Simulation summary

An ultrathin sheet of GeS2Se6SiSn2 was studied in MACE-MPA-0 (machine-learned potential), where its energy of mixing from Sn2SiGeSe8 and Sn2SiGeS8 as such sheets equals -5.959 meV/atom.
An ultrathin sheet of GeS6Se2SiSn2 was studied in DFT (PBE), where its energy of mixing from Sn2SiGeSe8 and Sn2SiGeS8 as such sheets equals 0.636 meV/atom.